Q: What does LAK on r²SCAN geometries give for an O vacancy holding one H (charge 0; as H on metal; the missing O was bonded to 1 In, 1 Ga and 1 Zn; nearest metals In at 2.0 Å, Zn at 2.2 Å, Ga at 2.4 Å, Zn at 3.1 Å and Zn at 3.2 Å) in amorphous 1:1:2 indium-gallium-zinc oxide (remark: not checked against measurements; a learned potential made the glass; it may ionize in a larger cell; this form is never the stable one in HSE06)?
A: The standard deviation of the whole ESR pattern from In, Ga and H hyperfine splittings is 222.3 mT, the standard deviation of the whole ESR pattern from In, Ga and H hyperfine splittings (without the nucleus that adds most) is 151.7 mT and the participation ratio of the spin (as a share of a cell of about 160 atoms) is 0.032.

Task: estimate the LAK on r²SCAN geometries result for an O vacancy with one H 2.0 Å away (charge 0; as H on metal; the missing O was bonded to 2 In and 2 Zn; the metals nearest to the vacant site are Zn at 1.9 Å, In at 2.0 Å, In at 2.2 Å, Zn at 3.0 Å and Zn at 3.3 Å) in indium zinc oxide (amorphous, 1 In per 2 Zn) (remark: not checked against measurements; a learned potential made the glass; it may ionize in a larger cell; this form is never the stable one in HSE06).
Answer: standard deviation of the whole ESR pattern from In, Ga and H hyperfine splittings 159.1 mT, standard deviation of the whole ESR pattern from In, Ga and H hyperfine splittings (without the nucleus that adds most) 53.9 mT and participation ratio of the spin (as a share of a cell of about 160 atoms) 0.090

Q: What does LAK on r²SCAN geometries give for an O vacancy with one H 2.6 Å away (charge 0; as H on metal; the missing O was bonded to 1 Ga and 3 Zn; the metals nearest to the vacant site are Ga at 2.0 Å, Zn at 2.3 Å, Zn at 2.6 Å, Zn at 2.8 Å and Zn at 3.3 Å) in InGaZnO₄ in a low-density amorphous state at 5.53 g/cm³ (remark: not checked against measurements; a learned potential made the glass; the structure isn't a minimum in HSE06; it may ionize in a larger cell; this form is never the stable one in HSE06)?
A: The standard deviation of the whole ESR pattern from In, Ga and H hyperfine splittings is 64.4 mT, the standard deviation of the whole ESR pattern from In, Ga and H hyperfine splittings (without the nucleus that adds most) is 28.8 mT and the participation ratio of the spin (as a share of a cell of about 170 atoms) is 0.066.

Q: What does HSE06 on r²SCAN geometries give for an O vacancy holding one H (charge 0; as H on metal; the missing O was bonded to 2 In and 2 Zn; nearest metals Zn at 1.9 Å, In at 2.3 Å, In at 2.3 Å, Zn at 2.5 Å and Zn at 3.1 Å) in amorphous In-Ga-Zn oxide (In:Ga:Zn = 3:1:1) (remark: not checked against measurements; a learned potential made the glass; it may ionize in a larger cell; this form is never the stable one in HSE06)?
A: The standard deviation of the whole ESR pattern from In, Ga and H hyperfine splittings is 513.0 mT, the standard deviation of the whole ESR pattern from In, Ga and H hyperfine splittings (without the nucleus that adds most) is 19.9 mT and the participation ratio of the spin (as a share of a cell of about 170 atoms) is 0.035.

Task: estimate the HSE06 on r²SCAN geometries result for an O vacancy holding one H (charge 0; as H on metal; the missing O was bonded to 4 Zn; nearest metals Zn at 2.0 Å, Zn at 2.0 Å, Zn at 2.1 Å, Zn at 2.3 Å and Zn at 3.5 Å) in gallium zinc oxide (amorphous, 1 Ga per 5 Zn) (remark: not checked against measurements; a learned potential made the glass; it may ionize in a larger cell; this form is never the stable one in HSE06).
Answer: standard deviation of the whole ESR pattern from In, Ga and H hyperfine splittings 1.2 mT, standard deviation of the whole ESR pattern from In, Ga and H hyperfine splittings (without the nucleus that adds most) 0.6 mT and participation ratio of the spin (as a share of a cell of about 150 atoms) 0.045

Task: estimate the LAK on r²SCAN geometries result for an O vacancy (charge +1) in gallium zinc oxide (amorphous, 1 Ga per 2 Zn) (remark: not checked against measurements; a learned potential made the glass; such forms are almost never the stable ones; some sites may ionize in a larger cell; some sites aren't minima in HSE06).
Answer: standard deviation of the whole ESR pattern from In, Ga and H hyperfine splittings (mean over 29 sites) 53.2 mT, standard deviation of the whole ESR pattern from In, Ga and H hyperfine splittings (lowest of 29 sites) 1.0 mT, standard deviation of the whole ESR pattern from In, Ga and H hyperfine splittings (highest of 29 sites) 153.1 mT and scatter (1σ) of the standard deviation of the whole ESR pattern from In, Ga and H hyperfine splittings (over 29 sites) 38.1 mT

Q: What does DFT-r2SCAN give for an O vacancy (charge +1; the missing O was bonded to 2 In and 1 Ga; nearest metals Ga at 1.7 Å, In at 2.3 Å, In at 2.4 Å, In at 3.1 Å and Ga at 3.5 Å) in indium gallium oxide (amorphous, 3 In per 1 Ga) (remark: not checked against measurements; a learned potential made the glass; this form is never the stable one in HSE06)?
A: The standard deviation of the whole ESR pattern from In, Ga and H hyperfine splittings is 70.8 mT, the standard deviation of the whole ESR pattern from In, Ga and H hyperfine splittings (without the nucleus that adds most) is 17.3 mT and the participation ratio of the spin (as a share of a cell of about 180 atoms) is 0.039.

Task: estimate the LAK on r²SCAN geometries result for an O vacancy with two H 2.4 and 2.7 Å away (charge +1; as H2; the missing O was bonded to 1 In, 1 Ga and 1 Zn; the metals nearest to the vacant site are Ga at 2.0 Å, Zn at 2.0 Å, In at 2.9 Å, Ga at 3.1 Å and Ga at 3.2 Å) in amorphous 1:2:1 indium-gallium-zinc oxide (remark: not checked against measurements; a learned potential made the glass; this form is never the stable one in HSE06).
Answer: standard deviation of the whole ESR pattern from In, Ga and H hyperfine splittings 83.6 mT, standard deviation of the whole ESR pattern from In, Ga and H hyperfine splittings (without the nucleus that adds most) 10.2 mT and participation ratio of the spin (as a share of a cell of about 170 atoms) 0.034

Task: estimate the HSE06 on r²SCAN geometries result for an O vacancy with one H 3.9 Å away (charge 0; as H on metal; the missing O was bonded to 1 In and 2 Ga; the metals nearest to the vacant site are Ga at 1.8 Å, In at 1.8 Å, Ga at 2.3 Å, In at 3.3 Å and Ga at 3.5 Å) in indium gallium oxide (amorphous, 1 In per 5 Ga) (remark: not checked against measurements; a learned potential made the glass; this form is never the stable one in HSE06).
Answer: standard deviation of the whole ESR pattern from In, Ga and H hyperfine splittings 293.1 mT, standard deviation of the whole ESR pattern from In, Ga and H hyperfine splittings (without the nucleus that adds most) 17.4 mT and participation ratio of the spin (as a share of a cell of about 180 atoms) 0.042

Q: What does DFT-r2SCAN give for an O vacancy holding one H (charge 0; as H on metal; the missing O was bonded to 3 In; nearest metals Ga at 2.0 Å, In at 2.3 Å, In at 2.3 Å, In at 2.6 Å and In at 3.7 Å) in amorphous In-Ga-Zn oxide (In:Ga:Zn = 4:1:1) (remark: not checked against measurements; a learned potential made the glass; the structure isn't a minimum in HSE06; it may ionize in a larger cell; this form is never the stable one in HSE06)?
A: The standard deviation of the whole ESR pattern from In, Ga and H hyperfine splittings is 84.8 mT, the standard deviation of the whole ESR pattern from In, Ga and H hyperfine splittings (without the nucleus that adds most) is 23.3 mT and the participation ratio of the spin (as a share of a cell of about 170 atoms) is 0.039.

Task: estimate the DFT-r2SCAN result for an O vacancy holding one H (charge 0; as H on metal; the missing O was bonded to 4 In; nearest metals In at 1.8 Å, In at 2.4 Å, In at 2.7 Å, In at 2.7 Å and Zn at 3.4 Å) in indium zinc oxide (amorphous, 5 In per 1 Zn) (remark: not checked against measurements; a learned potential made the glass; it may ionize in a larger cell; this form is never the stable one in HSE06).
Answer: standard deviation of the whole ESR pattern from In, Ga and H hyperfine splittings 346.3 mT, standard deviation of the whole ESR pattern from In, Ga and H hyperfine splittings (without the nucleus that adds most) 16.5 mT and participation ratio of the spin (as a share of a cell of about 170 atoms) 0.047